First-principles data

According to DFT (r2SCAN), the (010) surface of GeSi3 [Imm2] (6.4 Å film, hydrogen-capped) has an electron affinity of 3.48 eV.

At the PBE+D3(BJ) level, a two-dimensional crystal of tetragonal BiCaS2F [P4/nmm, #129] (1-layer slab) shows an electron band mass of 0.11 m0.